Computed values

We ran r2SCAN+rVV10 on NbRuBi (I4mm) (remark: the magnetic order is undecided) and found that its magnetic moment is 0.10 μB per atom. When indium(III) telluride (In$_2$Te$_3$) (Cc) is calculated with r2SCAN, the magnetic moment is 0.00 μB per atom.